| Formula | System | Theory | Remark | Share of the named motion in the band [%] |
|---|---|---|---|---|
| hydroxylated alpha-Al2O3 (0001) carrying 15.3 × 10¹⁴ bridging OH/cm² | band of the antisymmetric Mo-O stretch of O bonded to two Al and Mo (mixed with the skeletal bend at Al bonded to six O; one mode per cell) at the reacting site before the step O-H* + (O)2MoF4* → (O)3MoF3* + HF (earlier: MoF6 binds at O-H and loses F as HF, then the grafted group loses F as HF to another O-H), 1.4 nm² cell | r²SCAN+rVV10 | less sure, as it couples to atoms that were held | 38 |
| α-cristobalite SiO2(101) with 4.9 single silanols per nm² | band of the wag of CH2 bonded to C and N (one mode per cell) at the reacting site before the step O-Hf(NEtMe)(OH)2* + H2O → O-Hf(OH)3* + HNEtMe (earlier: Hf(NEtMe)4 binds at O-H and loses NEtMe as HNEtMe, then H2O replaces the grafted group's NEtMe with OH, releasing HNEtMe (twice)), 1.6 nm² cell | r²SCAN+rVV10 | - | 67 |